DFT results

crystal; case; theory; remark; result
M-phase (P21/c) HfO2 (-111) film with 6 layers of metal ions and vacuum on both sides; bare; r2SCAN+rVV10; not checked against measurements; "mean cation–O bond length for 2-coordinate O at the surface 1.97 Å; mean Bader charge of 2-coordinate oxygen at the surface -1.21 e; mean cation–O bond length for 3-coordinate O at the surface 2.13 Å; mean Bader charge of 3-coordinate oxygen at the surface -1.33 e; mean cation–O bond length for 4-coordinate O at the surface 2.18 Å; mean Bader charge of 4-coordinate oxygen at the surface -1.35 e"
gaseous SnF4(PMe3)⁺; doublet, cation of: tetrafluoro(trimethylphosphine)tin; ωB97X-D3(BJ); -; "max. Hirshfeld spin on any one F atom 0.02; spin population on PMe₃ (Hirshfeld) 0.89"